Computed values

LDA predicts that BaCaHg2Ge2 in #164 (m/n superlattice, m = 1, n = 1) has a DOS near EF (about ±0.4 eV) of 0.268 states/eV per atom.